| crystal | symmetry | system | theory | remark | result |
|---|---|---|---|---|---|
| amorphous mixed oxide of indium, gallium and zinc in the atomic proportions 4:2:3 | - | Zn atom (bonded to 4 O at 1.96 to 1.99 Å), quenched sample no. 2, free of defects | HSE06 on r2SCAN geometries | such values missed their lab check; a learned potential made the glass; the sign means little, as η is near 1 | quadrupole coupling C_Q of ⁶⁷Zn 6.8 MHz |
| reaction Mo((CH3)3CN)2(N(CH3)2)2* + H* → Mo((CH3)3CN)2(N(CH3)2)* + HN(CH3)2* on Si-terminated Mo3Si(110) | - | - | harmonic transition-state theory on optB88-vdW//rev-vdW-DF2 | the same calculation in rev-vdW-DF2 missed its lab check on barriers; a lower path, on which other bonds change too, may exist | log10 of the forward rate constant in s⁻¹ (200 °C, per site at unit coverages) 2.7; log10 of the forward rate constant in s⁻¹ (300 °C, per site at unit coverages) 4.8; log10 of the forward rate constant in s⁻¹ (400 °C, per site at unit coverages) 6.2; log10 of the backward rate constant in s⁻¹ (300 °C, per site at unit coverages) -4.4 |
| InP (110) surface, bare before adsorption, with 10.9 × 10¹⁴ H atoms/cm² adsorbed | - | reaction H(g) → H(surface), in-plane supercell area: 1.47 nm2 | HSE06//r2SCAN+rVV10 | r2SCAN+rVV10 missed its lab check on metals; a rebuilt layer, which a real surface needn't reach | mean reaction energy (from zero up to this coverage) -2.35 eV |
| interstitial H in amorphous InGaZnO4 (cooled at 270 K/ps) | - | Fermi level at the conduction band minimum, against ½H2 | DFT-HSE06 | a learned potential made the glass; not checked against measurements | standard deviation over sites of the formation energy (charge +1) 0.24 eV; standard deviation over sites of the formation energy (charge -1, counting only the hydride at -1) 0.35 eV |
| bond scission of adsorbed RuCl2(CO) that gives RuCl(CO)* and Cl* on ruthenium (0001) | - | - | rev-vdW-DF2 | this method puts whole depositions too far uphill | reaction energy (each species adsorbed separately) -0.78 eV |
| gas-phase oxidative addition Rh(C2H4)Cp + H2 → RhH2(C2H4)Cp | - | - | PW6B95-D3(BJ)//ωB97X-D3(BJ) | the same calculation in ωB97M-V missed its lab check on activation energies | transition-state enthalpy at 298 K (relative to the separated reactants, singlet path, step 2 of 2) -58.4 kJ/mol |
| Cl at the Σ3 (112)[1-10] symmetric tilt grain boundary in bcc Mo | - | one solute atom per 0.73 nm² | RPBE | the same calculation in r2SCAN missed its lab check | segregation energy from a substitutional site in bulk Mo (negative if bound) (most stable site) -0.55 eV |
| gas-phase reaction MoBr4 → MoBr3 + Br | - | - | PBE0-D3(BJ) | - | bond dissociation enthalpy at 298 K 278.6 kJ/mol; reaction entropy at 298 K and 1 bar 142 J/(mol K) |
| amorphous In-Zn oxide (In:Zn = 1:5) | - | O atom (bonded to 1 In and 3 Zn; 3.86 Å from the defect) at an O vacancy holding two H (charge +2; as one H on metal and a hydroxyl; the missing O was bonded to 3 In; nearest metals In at 2.1 Å, In at 2.2 Å, In at 2.9 Å, Zn at 3.5 Å and In at 3.6 Å) | DFT-r2SCAN | not checked against measurements; a learned potential made the glass; without the cell's charged background, about 0.2 eV higher per unit of positive charge; with the core hole its sign may differ | initial-state O 1s binding-energy shift (relative to its element's mean in the defect-free film) -0.01 eV; initial-state O 1s binding-energy shift (relative to the same atom without the defect) -0.04 eV |
| amorphous Ga2O3 | - | O atom (bonded to 4 Ga; 3.22 Å from the defect) at interstitial H (charge +1; as a hydroxyl; nearest metals Ga at 2.3 Å, Ga at 2.4 Å, Ga at 2.4 Å, Ga at 2.8 Å and Ga at 3.0 Å) | DFT-r2SCAN | such values missed their lab check; a learned potential made the glass | quadrupole coupling C_Q of ¹⁷O -1.89 MHz; field-gradient asymmetry η 0.80 |
| NbAs | I41md | free-standing 1.21 nm thick (100) film, 7 atomic layers, 300 K, current along [001] | PBEsol + non-self-consistent spin-orbit coupling on rescaled r2SCAN geometries | not checked against measurements; functionals differ widely on its moments | ballistic conductance per width 2.03 G₀/nm; ballistic conductance per cross-sectional area 0.131 ×10¹⁵ S/m²; ratio to the bulk's ballistic conductance per area 6.52; ratio to the bulk's conductivity (at the same constant relaxation time) 4.02 |
| VF2 | P42/mnm | - | r2SCAN+rVV10//rev-vdW-DF2 | not checked against measurements; has imaginary modes; open d shells are described poorly without a U | formation energy -3.08 eV/atom |
| HfO4Zr | #4 | Ta atom occupying a Hf lattice site (Ta_Hf), ordered alloy, chemical potentials referenced to the elemental phases | DFT-HSE06 | a hybrid suits this metal reservoir poorly; not checked against measurements | formation energy with Fermi level at valence band top (charge -3) 18.85 eV |
| clean Si(001)-2×1, strained by +1.5% in its plane | - | reaction Sb (adatom) + Si (top layer) → Sb (top layer) + Si (adatom) (incorporation of an adatom), 2.44 nm² cell | RPBE//r2SCAN+rVV10 | not checked against measurements | incorporation energy (negative if favourable) -0.11 eV |
| Cu self-diffusion along the Σ9 (111)/(-1-15)[1-10] asymmetric tilt grain boundary in fcc Cu | - | - | DFT-PBEsol | the same calculation in r2SCAN missed its lab check | migration barrier of the Cu vacancy (along [1-10]) 0.29 eV; migration barrier of the Cu vacancy (along [11-2]) 0.72 eV; migration barrier of the Cu self-interstitial (along [1-10]) 0.22 eV |
| F2Pd | #61 | - | rev-vdW-DF2 | open d shells are described poorly without a U | shortest F-F distance 2.818 Å; shortest F-Pd distance 2.156 Å |